- α-cristobalite SiO2(101) with a single-silanol density of 4.9 nm⁻², band of the symmetric Si-C stretch of CH3 bonded to Si (mixed with the symmetric Si-O stretch of O bonded to two Si; one mode per cell) at the reacting site before the step O-SiMe3* + SiCl4 → O-SiCl3* + SiMe3Cl (earlier: SiMe3(NMe2) binds at O-H and loses NMe2 as HNMe2), 1.6 nm² per periodic cell: rev-vdW-DF2 (remark: not checked against measurements; less sure, as it couples to atoms that were held) infrared intensity I_⊥ (per cell, field perpendicular to the surface plane) 4.5 km/mol